Relaxed structures from a DFT study of Al on C's site at the 30° Shockley partial in C (Fd-3m)

They can include metastable forms and reference structures, such as a clean host or a free molecule. Learned potentials proposed many of the starting structures, and made any amorphous part.

The defect in the dipole's cell (AlC575, charge -1), relaxed in r2SCAN:
576
Lattice="13.4648 -12.3769 0.6472 12.7765 12.3769 -0.4994 0 0 10.0687" pbc="T T T"
C 7.856 5.919 -0.176
C 10.811 3.852 -0.056
C 16.621 4.379 -0.072
C 12.255 5.909 -0.053
C 16.609 5.915 -0.086
C 9.328 6.43 -0.109
C 18.051 6.449 -0.136
C 9.341 7.981 -0.091
C 9.4 1.784 -0.024
C 13.764 1.799 0.008
C 10.845 2.31 -0.017
C 15.194 2.317 -0.016
C 15.177 3.859 -0.044
C 12.265 4.367 -0.044
C 13.71 6.421 -0.049
C 13.718 7.961 -0.034
C 10.817 8.486 -0.042
C 15.169 8.471 -0.043
C 10.857 10.028 0.008
C 15.193 10.01 -0.007
C 12.331 10.544 0.033
C 8.115 -0.291 0.133
C 12.394 -0.263 0.084
C 9.506 0.238 0.076
C 8.141 -1.852 0.205
C 18.381 -4.362 0.308
C 6.735 -3.937 0.309
C 6.734 -2.452 0.301
C 5.276 -4.419 0.369
C 19.855 -3.831 0.378
C 19.857 -2.258 0.361
C 3.85 -1.857 0.467
C 21.388 -1.785 0.599
C 3.885 -0.28 0.56
C 2.505 0.251 0.624
C 2.631 1.816 0.742
C 25.88 -0.265 0.764
C 21.522 -0.247 0.844
C 24.461 0.263 0.798
C 4.131 2.317 0.804
C 20.364 1.814 0.855
C 21.718 2.367 0.927
C 4.162 3.864 0.864
C 21.691 3.908 0.993
C 5.644 4.359 0.978
C 7.121 6.446 1.045
C 8.606 3.844 1.139
C 18.79 4.444 1.106
C 18.773 5.953 1.088
C 6.025 -0.435 1.201
C 7.182 1.746 1.155
C 15.923 1.807 1.235
C 8.637 2.296 1.187
C 17.349 2.32 1.21
C 13 3.853 1.225
C 17.353 3.874 1.178
C 10.069 4.365 1.179
C 14.447 4.369 1.216
C 10.062 5.913 1.169
C 14.437 5.907 1.205
C 11.526 6.424 1.2
C 15.884 6.422 1.186
C 11.538 7.968 1.218
C 15.888 7.955 1.194
C 13.001 8.479 1.235
C 14.57 -0.262 1.332
C 18.903 -0.212 1.303
C 11.655 0.251 1.334
C 15.997 0.256 1.304
C 20.24 0.421 1.273
C 11.589 1.795 1.267
C 13.03 2.312 1.258
C 13.036 10.022 1.277
C 14.493 10.537 1.279
C 11.756 -10.545 1.38
C 13.211 -10.03 1.385
C 13.242 -8.486 1.428
C 14.704 -7.975 1.446
C 11.789 -4.375 1.45
C 13.233 -3.862 1.44
C 13.198 -2.321 1.407
C 10.287 -1.814 1.417
C 14.638 -1.806 1.399
C 10.226 -0.271 1.36
C 7.346 0.204 1.351
C 10.354 -7.96 1.464
C 10.359 -6.425 1.477
C 14.714 -6.432 1.465
C 11.803 -5.913 1.458
C 16.177 -5.92 1.496
C 16.167 -4.374 1.486
C 8.888 -3.878 1.494
C 17.631 -3.851 1.525
C 8.861 -2.343 1.463
C 17.597 -2.304 1.478
C 6.008 -1.907 1.549
C 19.059 -1.75 1.508
C 19.118 -6.452 1.62
C 7.46 -5.927 1.555
C 7.452 -4.411 1.553
C 20.595 -4.365 1.688
C 4.556 -3.912 1.656
C 4.571 -2.39 1.671
C 22.08 -3.872 1.801
C 4.738 0.214 1.794
C 22.113 -2.33 1.859
C 23.614 -1.823 1.922
C 1.785 -0.271 1.863
C 0.367 0.257 1.899
C 23.733 -0.259 2.041
C 22.341 0.267 2.101
C 4.866 1.766 2.059
C 22.383 1.837 2.185
C 6.385 2.248 2.304
Al 19.557 2.343 2.342
C 6.385 3.824 2.287
C 20.97 4.457 2.29
C 7.856 5.919 2.342
C 19.515 4.111 2.355
C 7.858 4.355 2.357
C 16.623 4.377 2.443
C 16.611 5.914 2.432
C 9.328 6.431 2.409
C 18.054 6.439 2.389
C 9.34 7.983 2.428
C 18.086 0.245 2.539
C 17.906 1.737 2.499
C 9.392 1.782 2.497
C 13.771 1.799 2.529
C 10.842 2.307 2.502
C 15.202 2.317 2.508
C 10.81 3.851 2.461
C 15.179 3.857 2.474
C 12.265 4.366 2.474
C 12.255 5.909 2.464
C 13.711 6.421 2.468
C 13.721 7.962 2.482
C 10.816 8.486 2.478
C 15.174 8.474 2.473
C 10.854 10.03 2.528
C 15.206 10.015 2.507
C 13.917 -10.551 2.63
C 12.402 -0.262 2.601
C 16.709 -0.289 2.594
C 9.467 0.24 2.607
C 13.833 0.254 2.582
C 12.327 10.544 2.553
C 11.046 -10.022 2.669
C 15.389 -10.036 2.655
C 11.068 -8.48 2.706
C 15.426 -8.493 2.705
C 12.52 -7.97 2.698
C 12.528 -6.43 2.713
C 9.639 -5.902 2.749
C 13.981 -5.918 2.718
C 9.625 -4.378 2.741
C 13.968 -4.379 2.71
C 11.059 -3.86 2.709
C 15.418 -3.867 2.722
C 11.027 -2.323 2.677
C 15.379 -2.332 2.684
C 8.119 -1.834 2.727
C 12.46 -1.805 2.655
C 16.817 -1.812 2.691
C 8.024 -0.3 2.661
C 16.9 -7.989 2.755
C 8.209 -6.414 2.79
C 16.912 -6.437 2.774
C 18.383 -5.925 2.841
C 18.381 -4.362 2.825
C 6.717 -3.896 2.832
C 6.701 -2.352 2.823
C 5.275 -4.415 2.892
C 19.857 -3.832 2.895
C 19.859 -2.262 2.876
C 3.885 -1.857 2.982
C 21.397 -1.785 3.11
C 3.99 -0.3 3.064
C 2.552 0.246 3.123
C 25.87 -0.264 3.289
C 21.573 -0.243 3.323
C 24.451 0.265 3.327
C 2.643 1.811 3.253
C 4.136 2.31 3.316
C 20.26 0.425 3.371
C 4.165 3.861 3.378
C 21.699 2.378 3.529
C 21.685 3.913 3.524
C 5.645 4.358 3.493
C 18.788 4.441 3.64
C 18.772 5.952 3.647
C 7.121 6.447 3.563
C 7.16 1.739 3.682
C 8.63 2.29 3.707
C 17.327 2.315 3.743
C 8.603 3.841 3.657
C 13 3.853 3.742
C 17.348 3.871 3.692
C 10.068 4.363 3.697
C 14.447 4.369 3.733
C 10.061 5.912 3.686
C 14.436 5.907 3.723
C 11.526 6.423 3.717
C 15.883 6.421 3.703
C 11.539 7.967 3.735
C 15.886 7.953 3.713
C 18.949 -0.222 3.797
C 11.659 0.251 3.843
C 15.989 0.252 3.839
C 11.591 1.795 3.783
C 15.912 1.806 3.797
C 20.361 1.784 3.816
C 13.03 2.312 3.777
C 13.002 8.478 3.751
C 13.038 10.021 3.792
C 14.497 10.537 3.792
C 11.753 -10.544 3.904
C 13.209 -10.029 3.904
C 13.241 -8.485 3.946
C 13.196 -2.322 3.927
C 10.289 -1.814 3.929
C 14.635 -1.808 3.92
C 10.233 -0.27 3.868
C 14.566 -0.264 3.861
C 7.27 0.202 3.936
C 10.353 -7.961 3.986
C 14.703 -7.975 3.963
C 10.357 -6.425 3.996
C 14.713 -6.431 3.982
C 11.803 -5.914 3.978
C 16.177 -5.92 4.014
C 11.789 -4.376 3.968
C 16.167 -4.374 4.004
C 8.889 -3.879 4.006
C 13.233 -3.862 3.959
C 17.632 -3.85 4.044
C 8.863 -2.343 3.976
C 17.6 -2.304 3.996
C 19.071 -1.751 4.025
C 19.119 -6.452 4.137
C 7.459 -5.928 4.07
C 7.452 -4.412 4.063
C 20.594 -4.363 4.206
C 4.551 -3.915 4.18
C 4.561 -2.397 4.208
C 5.983 -1.904 4.16
C 22.077 -3.867 4.322
C 22.107 -2.316 4.381
C 23.606 -1.819 4.445
C 1.797 -0.272 4.369
C 4.659 0.221 4.377
C 0.378 0.257 4.405
C 5.97 -0.432 4.524
C 23.705 -0.255 4.576
C 22.28 0.291 4.636
C 4.845 1.776 4.588
C 22.406 1.855 4.728
C 6.378 2.26 4.824
C 6.382 3.828 4.805
C 20.962 4.416 4.808
C 19.536 2.35 4.932
C 19.519 3.901 4.873
C 7.857 4.356 4.875
C 7.857 5.919 4.858
C 16.608 5.915 4.949
C 9.328 6.431 4.925
C 18.05 6.448 4.911
C 9.341 7.982 4.944
C 9.4 1.783 5.011
C 18.106 1.823 4.988
C 10.845 2.31 5.018
C 15.188 2.315 5.034
C 10.811 3.852 4.978
C 15.175 3.858 4.993
C 12.265 4.367 4.991
C 16.619 4.379 4.958
C 12.255 5.908 4.981
C 13.71 6.421 4.986
C 13.719 7.961 5
C 10.818 8.486 4.993
C 15.169 8.471 4.991
C 10.858 10.029 5.043
C 15.193 10.01 5.027
C 13.923 -10.551 5.143
C 12.394 -0.264 5.121
C 16.756 -0.251 5.103
C 9.506 0.238 5.111
C 13.823 0.252 5.103
C 18.194 0.287 5.054
C 13.761 1.798 5.054
C 12.333 10.544 5.067
C 11.064 -10.02 5.2
C 15.393 -10.037 5.169
C 11.074 -8.478 5.226
C 15.428 -8.493 5.22
C 12.524 -7.967 5.216
C 12.531 -6.427 5.231
C 13.984 -5.915 5.235
C 13.971 -4.374 5.227
C 11.055 -3.865 5.227
C 15.425 -3.859 5.24
C 11.021 -2.325 5.195
C 15.388 -2.317 5.201
C 8.141 -1.852 5.24
C 12.455 -1.807 5.173
C 16.839 -1.792 5.207
C 8.115 -0.291 5.168
C 16.902 -7.99 5.271
C 8.182 -6.434 5.311
C 16.913 -6.438 5.291
C 9.628 -5.918 5.268
C 9.615 -4.385 5.259
C 18.38 -4.362 5.343
C 6.735 -3.937 5.346
C 6.734 -2.452 5.337
C 18.383 -5.925 5.358
C 5.276 -4.419 5.412
C 19.855 -3.83 5.414
C 19.851 -2.255 5.397
C 3.851 -1.857 5.502
C 21.377 -1.768 5.638
C 3.886 -0.28 5.594
C 2.506 0.251 5.657
C 25.886 -0.265 5.798
C 24.471 0.265 5.835
C 2.633 1.816 5.776
C 4.132 2.317 5.838
C 21.512 -0.212 5.903
C 4.163 3.864 5.898
C 21.679 2.392 6.033
C 21.687 3.914 6.042
C 5.645 4.359 6.012
C 18.786 4.419 6.144
C 18.779 5.939 6.141
C 7.122 6.446 6.08
C 6.025 -0.434 6.236
C 7.182 1.746 6.189
C 20.224 1.919 6.184
C 8.636 2.295 6.221
C 17.369 2.337 6.242
C 8.606 3.843 6.173
C 17.349 3.878 6.206
C 10.069 4.365 6.213
C 10.062 5.913 6.203
C 14.436 5.908 6.241
C 11.526 6.424 6.234
C 15.883 6.422 6.22
C 15.888 7.956 6.229
C 16.001 0.263 6.345
C 11.587 1.794 6.303
C 15.939 1.809 6.289
C 13.027 2.311 6.296
C 12.999 3.854 6.26
C 14.446 4.37 6.25
C 11.538 7.968 6.252
C 13.001 8.479 6.269
C 13.037 10.022 6.311
C 14.494 10.537 6.313
C 11.771 -10.542 6.422
C 13.22 -10.028 6.423
C 13.199 -2.32 6.443
C 14.64 -1.802 6.435
C 10.225 -0.272 6.395
C 14.572 -0.259 6.37
C 18.889 -0.208 6.353
C 7.346 0.204 6.385
C 11.654 0.25 6.369
C 13.246 -8.484 6.463
C 10.356 -7.958 6.503
C 14.706 -7.974 6.48
C 10.357 -6.426 6.513
C 14.716 -6.43 6.499
C 11.803 -5.913 6.494
C 16.178 -5.919 6.531
C 11.789 -4.375 6.485
C 16.168 -4.372 6.521
C 8.886 -3.881 6.529
C 13.234 -3.86 6.476
C 8.86 -2.344 6.498
C 17.598 -2.302 6.515
C 10.286 -1.815 6.452
C 19.056 -1.751 6.547
C 20.213 0.437 6.499
C 7.456 -5.933 6.593
C 7.45 -4.414 6.589
C 17.632 -3.849 6.561
C 6.008 -1.906 6.584
C 19.119 -6.451 6.654
C 20.596 -4.364 6.722
C 4.555 -3.909 6.692
C 4.571 -2.389 6.707
C 22.08 -3.869 6.834
C 4.738 0.215 6.828
C 22.112 -2.321 6.892
C 1.788 -0.272 6.898
C 0.373 0.258 6.933
C 23.616 -1.821 6.955
C 23.746 -0.255 7.072
C 22.362 0.278 7.134
C 4.866 1.766 7.093
C 22.401 1.859 7.227
C 6.385 2.248 7.338
C 6.385 3.824 7.321
C 20.962 4.428 7.323
C 19.507 2.459 7.393
C 19.502 3.946 7.386
C 7.858 4.355 7.391
C 7.857 5.919 7.376
C 9.328 6.431 7.442
C 18.055 6.437 7.422
C 9.39 1.782 7.531
C 18.093 1.851 7.498
C 10.84 2.307 7.536
C 15.208 2.318 7.543
C 10.809 3.851 7.496
C 15.18 3.859 7.509
C 12.264 4.367 7.508
C 16.621 4.381 7.477
C 12.255 5.909 7.499
C 16.61 5.915 7.466
C 13.71 6.422 7.503
C 9.341 7.983 7.461
C 13.72 7.963 7.517
C 10.817 8.486 7.511
C 15.174 8.474 7.507
C 15.206 10.016 7.542
C 12.401 -0.262 7.636
C 16.726 -0.243 7.627
C 9.466 0.24 7.641
C 13.832 0.255 7.617
C 18.122 0.287 7.571
C 13.772 1.799 7.564
C 10.856 10.03 7.561
C 12.328 10.544 7.586
C 13.927 -10.55 7.664
C 11.062 -10.014 7.702
C 15.394 -10.036 7.689
C 11.078 -8.474 7.74
C 15.429 -8.492 7.739
C 12.527 -7.965 7.731
C 12.532 -6.426 7.747
C 13.972 -4.373 7.744
C 11.057 -3.865 7.744
C 11.024 -2.325 7.712
C 15.388 -2.316 7.718
C 12.459 -1.806 7.689
C 16.835 -1.789 7.725
C 8.023 -0.3 7.695
C 16.902 -7.988 7.789
C 8.185 -6.433 7.827
C 16.913 -6.436 7.809
C 9.63 -5.916 7.784
C 13.985 -5.914 7.752
C 9.618 -4.386 7.775
C 15.425 -3.858 7.757
C 8.118 -1.834 7.761
C 18.384 -5.924 7.875
C 5.275 -4.415 7.926
C 18.382 -4.361 7.86
C 6.716 -3.896 7.866
C 19.859 -3.832 7.929
C 6.701 -2.351 7.858
C 19.862 -2.264 7.91
C 3.885 -1.855 8.016
C 21.4 -1.779 8.143
C 3.99 -0.299 8.099
C 2.553 0.246 8.158
C 20.272 0.434 8.208
C 25.876 -0.264 8.322
C 2.645 1.811 8.288
C 21.59 -0.221 8.352
C 24.461 0.265 8.357
C 4.137 2.31 8.351
C 4.166 3.861 8.412
C 20.254 1.915 8.538
C 21.692 2.397 8.513
C 21.694 3.917 8.548
C 5.646 4.358 8.528
C 7.121 6.446 8.597
C 7.16 1.739 8.716
C 8.629 2.29 8.741
C 8.602 3.841 8.692
C 17.35 3.879 8.73
C 10.067 4.364 8.731
C 18.788 4.422 8.669
C 10.061 5.912 8.72
C 18.78 5.94 8.662
C 15.882 6.421 8.737
C 15.886 7.954 8.747
C 18.967 -0.205 8.799
C 11.589 1.795 8.815
C 15.94 1.81 8.806
C 13.029 2.312 8.808
C 17.371 2.339 8.762
C 13 3.854 8.776
C 14.447 4.37 8.767
C 14.435 5.907 8.756
C 11.526 6.423 8.751
C 11.538 7.967 8.769
C 13.002 8.479 8.785
C 13.038 10.021 8.826
C 14.496 10.537 8.827
C 11.769 -10.541 8.931
C 13.219 -10.028 8.935
C 10.232 -0.27 8.902
C 14.57 -0.258 8.892
C 11.658 0.251 8.877
C 15.996 0.264 8.867
C 13.246 -8.484 8.979
C 10.359 -7.955 9.016
C 14.706 -7.973 8.997
C 10.358 -6.424 9.029
C 14.716 -6.429 9.016
C 11.804 -5.912 9.01
C 16.179 -5.918 9.048
C 11.789 -4.375 9.002
C 16.17 -4.369 9.038
C 8.887 -3.881 9.04
C 13.234 -3.86 8.993
C 8.862 -2.344 9.009
C 13.198 -2.319 8.96
C 17.607 -2.295 9.028
C 10.288 -1.815 8.963
C 14.64 -1.802 8.953
C 7.269 0.203 8.97
C 7.457 -5.932 9.101
C 7.451 -4.414 9.096
C 17.636 -3.846 9.077
C 19.08 -1.743 9.053
C 19.119 -6.452 9.171
C 20.595 -4.364 9.239
C 4.551 -3.912 9.211
C 4.561 -2.396 9.241
C 5.982 -1.903 9.194
C 22.078 -3.869 9.352
C 22.111 -2.321 9.412
C 1.796 -0.272 9.404
C 4.659 0.221 9.412
C 0.378 0.257 9.44
C 23.608 -1.82 9.475
C 5.969 -0.431 9.559
C 23.706 -0.256 9.599
C 4.845 1.776 9.623
C 22.282 0.288 9.652
C 22.412 1.852 9.719
C 19.552 2.354 9.842
C 6.382 3.828 9.839
C 20.966 4.418 9.835
C 6.378 2.26 9.858
C 19.525 3.903 9.89
C 7.857 4.356 9.909
C 18.12 1.826 10.004
C 16.759 -0.247 10.126
C 13.824 0.254 10.133
C 18.2 0.292 10.07
C 13.923 -10.551 10.178
C 11.066 -10.022 10.204
C 15.393 -10.037 10.204
C 12.525 -7.967 10.248
C 11.022 -2.325 10.229
C 15.39 -2.316 10.233
C 12.456 -1.806 10.206
C 16.841 -1.789 10.238
C 11.076 -8.478 10.253
C 15.428 -8.493 10.255
C 16.902 -7.99 10.305
C 8.184 -6.432 10.342
C 12.531 -6.427 10.264
C 16.913 -6.438 10.325
C 9.629 -5.916 10.301
C 13.985 -5.915 10.269
C 9.616 -4.384 10.292
C 13.972 -4.373 10.261
C 11.055 -3.864 10.26
C 15.426 -3.858 10.273
C 18.383 -5.925 10.392
